{"compound": "Pd5SnSe2", "space_group": "I4/mmm, #139", "system": "-1.5% biaxial strain in the (001) plane", "method": "r²SCAN+D3(BJ)", "remark": "without LO-TO splitting", "highest zone-center phonon [cm⁻¹]": 233}
{"compound": "Al5Sb3As2", "space_group": "Cm, #8", "system": "+2.25% biaxial strain in the (001) plane, other dimensions held", "method": "r2SCAN meta-GGA", "energy relative to the unstrained cell [meV/atom]": 11.85, "mean in-plane stress, positive in tension [GPa]": 3.016}
{"compound": "Pt2CuAl", "space_group": "Fm-3m, #225", "method": "DFT-LDA", "lowest optical phonon at the zone centre (negative if imaginary) [cm⁻¹]": 114.4}
{"compound": "P2S3", "space_group": "P-1", "method": "DFT-LDA", "hole mass (harmonic mean over directions) [m_e]": 1.077}